Compound; Symmetry; System; Functional; Remark; Formation enthalpy [eV]
Ba2BiO6Ta; Pm, no. 6; neutral Ba vacancy (V_Ba), 30-atom supercell, referenced to the pure elements; revPBE; doubtful: it includes the strain energy of another functional's geometry; 5.73
Sb2SnTe4; -; neutral Sn vacancy (V_Sn) in a sheet, 28-atom supercell, referenced to the pure elements; PBE; -; 1.35
O4SiSn; Cmmm, no. 65; neutral Sn-on-Si antisite (Sn_Si), 24-atom supercell, referenced to the pure elements; PBE+D3; doubtful: it includes the strain energy of another functional's geometry; 3.09
CaCoAuAl9; P-6m2; neutral Al vacancy (2-fold site), 24-atom cell, from the pure elements; PBEsol; -; 0.76